{"formula": "orthorhombic Pt₃Co", "sg": "Pmmm, orthorhombic", "case": "nickel-for-cobalt substitution (Ni_Co), 1/8 substitution", "xc": "SOGGA", "density of states within about 0.4 eV of the Fermi level [states/eV per atom]": 1.301, "spin polarisation near the Fermi level [%]": -23.69, "net spin moment of the cell [μB]": 21.61, "largest spin moment on one atom [μB]": 1.979}